DFT results

Task: estimate the r²SCAN+rVV10 on rev-vdW-DF2 geometries result for an ordered monolayer of the thiol C12H26S (R-SH → RS* + H*, R = dodecyl, H* on a surface anion) on bare monoclinic HfO2(001) (remark: not checked against measurements; a small difference, which magnifies errors; at one density or more, includes a rearrangement of the surface).
Answer: energy change per molecule added on taking the packing density from 2.53 to 3.79 per nm² (negative if energy is released) -2.8 eV

Task: estimate the rev-vdW-DF2 result for an ordered monolayer of the phosphonic acid C10H6F17O3P (R-PO(OH)2 → RPO3H* + ½ H2, R = 1H,1H,2H,2H-perfluorodecyl) on bare Cu(100) (remark: not checked against measurements; a small difference, which magnifies errors).
Answer: energy change per molecule added on taking the packing density from 2.25 to 2.63 per nm² (negative if energy is released) -3.0 eV and energy change per molecule added on taking the packing density from 2.63 to 3.16 per nm² (negative if energy is released) -1.4 eV

Task: estimate the optB88-vdW//r²SCAN+rVV10 result for an inhibitor layer of imidazole (bound by imidazole → C3H3N2* + ½ H2) on bare W(110) (1.48 nm² cell) (remark: r2SCAN+rVV10 missed its lab check on layers' densities and losses).
Answer: stepwise reaction energy per added molecule for a coverage increase from 4 to 4.7 molecules/nm² -1.44 eV, stepwise reaction energy per added molecule for a coverage increase from 4.7 to 5.4 molecules/nm² -0.98 eV, stepwise reaction energy per added molecule for a coverage increase from 5.4 to 6.1 molecules/nm² -0.79 eV and stepwise reaction energy per added molecule for a coverage increase from 6.1 to 6.7 molecules/nm² 0.87 eV

Q: What does r²SCAN+rVV10 give for an inhibitor layer of methanesulfonic acid (bound by MeSO3H + OH* → CH3SO3* + H2O) on methylated a-SiO2 representing SiOCH, with surface densities of 2.8 nm⁻² for Si-CH3 and 1.4 nm⁻² for OH (1.45 nm² periodic slab model) (remark: this method missed its lab check on layers' densities and losses; another form might fill its gaps; one patch of a glass that a learned potential made; the slab may have a lower form)?
A: The stepwise reaction energy per added molecule for a coverage increase from 0 to 0.7 molecules/nm² is -0.25 eV and the stepwise reaction energy per added molecule for a coverage increase from 0.7 to 1.4 molecules/nm² is 0.91 eV.

Q: What does rev-vdW-DF2//r²SCAN+rVV10 give for an inhibitor layer of benzenethiol (bound by PhSH → C6H5* + S* + ½ H2) on bare ruthenium(0001) (1.57 nm² periodic slab model) (remark: r2SCAN+rVV10 missed its lab check on layers' densities and losses; the first product reacted further; this form may be reached only by further steps)?
A: The stepwise reaction energy per added molecule for a coverage increase from 0 to 0.6 molecules/nm² is -4.74 eV, the stepwise reaction energy per added molecule for a coverage increase from 0.6 to 1.3 molecules/nm² is -4.33 eV, the stepwise reaction energy per added molecule for a coverage increase from 1.3 to 1.9 molecules/nm² is -4.14 eV and the stepwise reaction energy per added molecule for a coverage increase from 1.9 to 2.5 molecules/nm² is -2.00 eV.

Task: estimate the r²SCAN+rVV10 on rev-vdW-DF2 geometries result for an ordered monolayer of the alkyne C14H26 (R-C≡CH → RCC* + ½ H2, R = dodecyl) on pristine TiN(100) (remark: not checked against measurements; a small difference, which magnifies errors).
Answer: energy change per molecule added on taking the packing density from 3.20 to 3.74 per nm² (negative if energy is released) -1.0 eV and energy change per molecule added on taking the packing density from 3.74 to 4.48 per nm² (negative if energy is released) -1.5 eV

Task: estimate the optB88-vdW on rev-vdW-DF2 geometries result for an ordered monolayer of the phosphonic acid C4H11O3P (R-PO(OH)2 → RPO3* + H2, R = butyl) on bare Mo(110) (remark: not checked against measurements; a small difference, which magnifies errors).
Answer: energy change per molecule added on taking the packing density from 3.58 to 4.09 per nm² (negative if energy is released) -3.2 eV and energy change per molecule added on taking the packing density from 4.09 to 4.77 per nm² (negative if energy is released) -3.2 eV

Task: estimate the optB88-vdW on rev-vdW-DF2 geometries result for an ordered monolayer of the sulfonic acid C18H38O3S (R-SO3H → RSO3* + H*, R = octadecyl, H* on a surface anion) on TiO2(101) (anatase, clean surface) (remark: not checked against measurements; a small difference, which magnifies errors).
Answer: energy change per molecule added on taking the packing density from 2.58 to 3.45 per nm² (negative if energy is released) -3.6 eV and energy change per molecule added on taking the packing density from 3.45 to 5.17 per nm² (negative if energy is released) -3.2 eV